Computed values

Task: estimate the DFT-PBE result for a (112̄0)-oriented hexagonal NbSiC₂ surface [P6₃mc] (slab thickness = 8.0 Å) (remark: doubtful: it includes the strain energy of another functional's geometry).
Answer: surface energy per unit area 1.72 J m⁻²